DFT results

* Ba2NiGe in R3m: HSE12 V/N 37.2 Å3/atom
* Hf2NbRh6Zn3 in Immm, -1.5% uniaxial strain along [010]: MACE-MPA-0 (machine-learned potential) V/N 15.2 Å3/atom
* TeO2F2 in P4/mmm: r²SCAN+rVV10 V/N 17.9 Å3/atom
* MoPAs in Cmc2_1, -2.25% biaxial strain in the (001) plane: hybrid DFT (HSE06) V/N 15.0 Å3/atom